Computed values

| formula | case | method | remark | result |
|---|---|---|---|---|
| homogeneous gas reaction in which CuI oxidatively adds HCl to afford CuHClI | - | ωB97X-D3(BJ) | a species has a lower, rearranged form; the path may end in a higher isomer of the product; a species is a high-lying triplet, not what would really form | r(Cl···H) in the product (cleaved bond) 3.71 angstrom; Mayer bond order (MBO) of the cleaved Cl–H bond in the product 0.03; product Cu-Cl bond length (bond formed by the reaction) 2.22 angstrom; MBO(Cu–Cl) for the new bond in the product 0.66; product Cu-H bond length (bond formed by the reaction) 1.49 angstrom; MBO(Cu–H) for the new bond in the product 0.87 |
| gas-phase Ru(CO)4 + HCl → RuHCl(CO)4 oxidative addition transition state | singlet pathway | ωB97X-D3(BJ) | - | r(Cl–H) for the bond being broken 1.45 angstrom; MBO of the breaking Cl–H bond 0.59; r_Ru–Cl (forming bond) 2.59 angstrom; Mayer bond order of the incipient Ru···Cl bond 0.47; r_Ru–H (forming bond) 1.83 angstrom; Mayer bond order of the incipient Ru···H bond 0.35 |
| gaseous HCl | name: hydrogen chloride | ωB97X-D3(BJ) | - | Cl–H distance 1.277 angstrom |
| gas-phase IrH(CO)3 + HCl → IrH2Cl(CO)3 oxidative addition transition state | singlet pathway | ωB97X-D3(BJ) | - | r(Cl–H) for the bond being broken 1.53 angstrom; MBO of the breaking Cl–H bond 0.52; r_Ir–Cl (forming bond) 2.54 angstrom; Mayer bond order of the incipient Ir···Cl bond 0.41; r_Ir–H (forming bond) 1.75 angstrom; Mayer bond order of the incipient Ir···H bond 0.38 |
| the reactant complex of the gas-phase oxidative addition Rh(CH2CHCH2)(CO) + HCl → RhH(CH2CHCH2)Cl(CO) | singlet | ωB97X-D3(BJ) | - | scissile Cl–H bond distance 1.28 angstrom; Mayer bond index of the Cl-H bond that the reaction cleaves 0.95; Rh-Cl bond distance (bond that forms during the reaction) 2.44 angstrom; MBO(Rh–Cl) for the bond formed during the reaction 0.33; Rh-H bond distance (bond that forms during the reaction) 3.05 angstrom; MBO(Rh–H) for the bond formed during the reaction 0.00 |
| gaseous HCl⁺ | doublet, cation of: hydrogen chloride | ωB97X-D3(BJ) | - | Cl–H distance 1.318 angstrom |
| IrCl3···HCl precursor complex on the gas-phase oxidative-addition pathway to IrHCl4 | spin multiplicity 3 | ωB97X-D3(BJ) | - | scissile Cl–H bond distance 1.30 angstrom; Mayer bond index of the Cl-H bond that the reaction cleaves 0.90; Ir-Cl bond distance (bond that forms during the reaction) 2.39 angstrom; MBO(Ir–Cl) for the bond formed during the reaction 0.49; Ir-H bond distance (bond that forms during the reaction) 2.78 angstrom; MBO(Ir–H) for the bond formed during the reaction 0.00 |
| the reactant complex of the gas-phase oxidative addition Co(CO)2(NO) + HCl → CoHCl(CO)2(NO) | singlet | ωB97X-D3(BJ) | spin-contaminated | scissile Cl–H bond distance 1.29 angstrom; Mayer bond index of the Cl-H bond that the reaction cleaves 0.95; Co-Cl bond distance (bond that forms during the reaction) 2.61 angstrom; MBO(Co–Cl) for the bond formed during the reaction 0.24; Co-H bond distance (bond that forms during the reaction) 2.76 angstrom; MBO(Co–H) for the bond formed during the reaction 0.00 |
| transition state of the gas-phase oxidative addition WCp2 + HCl → WHCp2Cl | on the triplet potential energy surface | ωB97X-D3(BJ) | - | r(Cl–H) for the bond being broken 1.69 angstrom; MBO of the breaking Cl–H bond 0.34; r_W–Cl (forming bond) 3.31 angstrom; Mayer bond order of the incipient W···Cl bond 0.28; r_W–H (forming bond) 1.82 angstrom; Mayer bond order of the incipient W···H bond 0.53 |
| gas-phase Pt(CH3)2(CO)2 + HCl → PtH(CH3)2Cl(CO)2 oxidative addition transition state | singlet pathway | ωB97X-D3(BJ) | - | r(Cl–H) for the bond being broken 1.81 angstrom; MBO of the breaking Cl–H bond 0.35; r_Pt–Cl (forming bond) 2.51 angstrom; Mayer bond order of the incipient Pt···Cl bond 0.49; r_Pt–H (forming bond) 1.63 angstrom; Mayer bond order of the incipient Pt···H bond 0.54 |
| oxidative insertion of Ru(dmbd)(CO)2 into HCl affording RuH(dmbd)Cl(CO)2 in the gas phase | dmbd: 2,3-dimethylbutadiene | ωB97X-D3(BJ) | a species has a lower, rearranged form; the path may end in a higher isomer of the product | r(Cl···H) in the product (cleaved bond) 3.99 angstrom; Mayer bond order (MBO) of the cleaved Cl–H bond in the product 0.03; product Ru-Cl bond length (bond formed by the reaction) 2.46 angstrom; MBO(Ru–Cl) for the new bond in the product 0.82; product Ru-H bond length (bond formed by the reaction) 1.59 angstrom; MBO(Ru–H) for the new bond in the product 0.79 |
| transition state of the gas-phase oxidative addition Pt(CH3)2(cod) + HCl → PtH(CH3)2(cod)Cl | singlet path; cod: 1,5-cyclooctadiene | ωB97X-D3(BJ) | - | r(Cl–H) for the bond being broken 1.62 angstrom; MBO of the breaking Cl–H bond 0.45; r_Pt–Cl (forming bond) 2.69 angstrom; Mayer bond order of the incipient Pt···Cl bond 0.34; r_Pt–H (forming bond) 1.64 angstrom; Mayer bond order of the incipient Pt···H bond 0.50 |
| reactant complex of the gas-phase oxidative addition RhCp + HCl → RhHCpCl | spin multiplicity 3 | ωB97X-D3(BJ) | - | scissile Cl–H bond distance 1.28 angstrom; Mayer bond index of the Cl-H bond that the reaction cleaves 0.95; Rh-Cl bond distance (bond that forms during the reaction) 2.47 angstrom; MBO(Rh–Cl) for the bond formed during the reaction 0.36; Rh-H bond distance (bond that forms during the reaction) 2.96 angstrom; MBO(Rh–H) for the bond formed during the reaction 0.00 |
| Pt(CH3)2···HCl precursor complex on the gas-phase oxidative-addition pathway to PtH(CH3)2Cl | multiplicity: singlet | ωB97X-D3(BJ) | - | scissile Cl–H bond distance 1.29 angstrom; Mayer bond index of the Cl-H bond that the reaction cleaves 0.95; Pt-Cl bond distance (bond that forms during the reaction) 2.51 angstrom; MBO(Pt–Cl) for the bond formed during the reaction 0.30; Pt-H bond distance (bond that forms during the reaction) 3.02 angstrom; MBO(Pt–H) for the bond formed during the reaction 0.00 |
| the transition state of the gas-phase oxidative addition Ir(acac)(cod) + HCl → IrH(acac)(cod)Cl | singlet path; acac: acetylacetonate, cod: 1,5-cyclooctadiene | ωB97X-D3(BJ) | - | r(Cl–H) for the bond being broken 1.65 angstrom; MBO of the breaking Cl–H bond 0.38; r_Ir–Cl (forming bond) 2.63 angstrom; Mayer bond order of the incipient Ir···Cl bond 0.48; r_Ir–H (forming bond) 1.63 angstrom; Mayer bond order of the incipient Ir···H bond 0.54 |
| gas-phase oxidative addition Ir(EtCp) + HCl → IrH(EtCp)Cl | - | ωB97X-D3(BJ) | - | r(Cl···H) in the product (cleaved bond) 2.71 angstrom; Mayer bond order (MBO) of the cleaved Cl–H bond in the product 0.00; product Ir-Cl bond length (bond formed by the reaction) 2.27 angstrom; MBO(Ir–Cl) for the new bond in the product 0.91; product Ir-H bond length (bond formed by the reaction) 1.60 angstrom; MBO(Ir–H) for the new bond in the product 0.94 |